With PBE, we obtain for rhombohedral NiCoV₂Si₈ (R3m) a lattice parameter a of 3.650 angstrom, a lattice parameter c of 43.98 angstrom, a mass per unit volume of 4.361 g/cm^3, a mean distance to the closest neighbouring atom of 2.356 angstrom, a d_min(V–first shell) of 2.500 angstrom and a d_max from V to its first coordination shell of 2.698 angstrom.
With PBE, we obtain for TaIrSi2 (Pmn21) (-1.5% biaxial strain in the (001) plane) a lattice parameter a of 4.064 angstrom, a unit-cell parameter b of 5.518 angstrom, a lattice parameter c of 5.103 angstrom, a mass per unit volume of 12.46 g/cm^3, a mean distance to the closest neighbouring atom of 2.532 angstrom and a d_min(Si–first shell) of 2.492 angstrom.